Calculated properties

When monoclinic P21/c ZrO2 with 18.8% cation-site Tb doping and 4.69% of O sites vacant for charge compensation (σ = 0, single SQS configuration, Zr26Tb6O61) is calculated with HSE06 on r2SCAN+rVV10 geometries (remark: not checked against measurements; the polar phase is strongly distorted; a more distorted form of the stress-free polar phase is lower; 4f levels left out), the HOMO energy relative to the polar Pca2_1 phase, anion-aligned is -0.09 eV and the ΔE_CBM vs polar Pca21 phase (anion alignment) is 0.07 eV.
We ran DD-r2SCAN on Hf on Si's site next to a vacancy of N in β-Si3N4 in P63/m (on the N site with 3 Si neighbours at a mean 1.73 Å, net spin 0 μB at charge +3 and 1 μB at charge +2, in a metastable form at charge +2) (remark: one charge is never the lowest (negative U); such values missed their lab check) and found that its vertical transition energy for radiative electron capture, initial charge state +3 is 4.37 eV and its vertical excitation energy from the VBM to the defect level, initial charge state +3 is 2.58 eV.